La$_{4}$Sb$_{3}$Te (#139) / r2SCAN+rVV10 / occupation n_5d per La atom 2.0 / occupation n_4f per La atom 0.2 / centroid of the occupied La 4f PDOS (E$_{F}$ = 0) -1.92 eV / occupation n_5s per Sb atom 1.5 / centroid of the occupied Sb 5s PDOS (E$_{F}$ = 0) -9.08 eV / occupation n_5p per Sb atom 3.7
CaAg2SnSe4 (Imma) / r2SCAN / occupation n_4d per Ag atom 9.8 / centroid of the occupied Ag 4d PDOS (E$_{F}$ = 0) -3.42 eV / occupation n_5s per Sn atom 1.4 / centroid of the occupied Sn 5s PDOS (E$_{F}$ = 0) -7.15 eV / occupation n_5p per Sn atom 2.0 / occupation n_4p per Se atom 4.8